Computed values

| crystal | symmetry | method | distance to the next valence band [eV] |
|---|---|---|---|
| CsSmO2 | P63/mmc | r²SCAN | 0.01 |
| CuRhS2 | R3m | r²SCAN | 0.52 |
| Ba2LaAg5Se6 | C2/m | r2SCAN+rVV10 | 0.18 |
| Tl2SrNb2O7 | C2/m | r2SCAN+rVV10 | 0.16 |
| KNa2BiBr6 | R3 | r2SCAN+rVV10 | 0.29 |
| RbCaSbCl6 | P312 | r2SCAN+rVV10 | 1.24 |
| SrHfS3 | R3c | r²SCAN | 0.22 |
| Li2PdP4O12 | P-1 | r²SCAN | 0.03 |
| Tl2PdBr3Cl | Amm2 | r2SCAN+rVV10 | 0.55 |
| Ba2LaGaS5 | P-1 | r2SCAN+rVV10 | 0.03 |
| TlAg2InBr6 | R3 | r2SCAN+rVV10 | 0.00 |
| LiLa2CuO2S2 | P-4m2 | r²SCAN | 0.00 |
| Sr3Bi2Se6 | R-3m | r2SCAN+rVV10 | 0.81 |
| Ba4GeAs4 | P-43n | r2SCAN+rVV10 | 0.00 |
| C6H7ClN2O3 | P21/c | r2SCAN+rVV10 | 0.00 |
| BaSm2ZnO5 | Pnma | r²SCAN | 0.00 |
| C2H8I3NSn | Pna21 | r2SCAN+rVV10 | 0.16 |
| Ba2ScTaS6 | P21/c | r²SCAN | 0.00 |
| Na2CdSnSe2S2 | C2 | r2SCAN+rVV10 | 0.08 |
| CuSnBr3 | C2/m | r2SCAN+rVV10 | 0.00 |
| KLa2AgS4 | Cmcm | r2SCAN+rVV10 | 0.03 |
| Tl2Pb2Ge2O7 | P-3m1 | r²SCAN | 0.00 |
| NbSbO4 | Cm | r²SCAN | 0.74 |
| Mg2TeI2 | R-3m | r2SCAN+rVV10 | 0.00 |